Calculated properties

GLLB-SC predicts that CuI (P3m1) has an effective mass of electrons of 0.23 m_e. Experiment gives CuI (F-43m) an electron mass of 0.33 m_e (weighted average over directions).